First-principles data

| formula | system | method | remark | E_seg vs. substitutional solute in bulk CuAl₂ (E_seg < 0: segregation favored) [eV] |
|---|---|---|---|---|
| Co substituting for Al at the coincidence interface of Al-terminated θ-CuAl2(001) with two sheets of graphene | substitutional solute, most compressed Al site, 1.08 nm² of interface per solute atom, 3:20 commensurate surface cells, in-plane rotation 15°, graphene strained 3.5% and -0.4% | r²SCAN+rVV10 | not checked against measurements; an idealized interface, with no sites tried inside the graphene | -0.15 |